Simulation summary

Within DFT (PBEsol), NaNbS₃ [Amm2] is found to have a D_calc of 3.192 g/cm3, an average nearest-neighbour interatomic distance of 2.418 Å, an a of 4.565 Å, a unit-cell parameter b of 6.924 Å, a cell parameter along the c axis of 6.979 Å and an average distance from the Na site to its 11 nearest neighbors of 3.346 Å. osmium tetraphosphide [C222₁] was studied in HSE06 hybrid DFT, where its D_calc equals 6.772 g/cm3, its average nearest-neighbour interatomic distance equals 2.204 Å, its a equals 5.107 Å, its unit-cell parameter b equals 10.61 Å, its cell parameter along the c axis equals 5.685 Å and its average distance from the Os site to its 6 nearest neighbors equals 2.355 Å. As measured, OsP4 (r (CdP4 type), P21/c) has a density of 6.78 g/cm³ (298 K, X-ray density). Within DFT (PBEsol), Ti₃Ni₅Al₄ [Pmm2] is found to have a D_calc of 5.800 g/cm3, an average nearest-neighbour interatomic distance of 2.514 Å, an a of 3.090 Å, a unit-cell parameter b of 4.051 Å, a cell parameter along the c axis of 12.47 Å and a mean radius of the first coordination shell around the nickel site of 2.668 Å. InAl3As4 [Pmmm] was studied in DFT (PBEsol), where its D_calc equals 5.315 g/cm3 and its average nearest-neighbour interatomic distance equals 2.635 Å.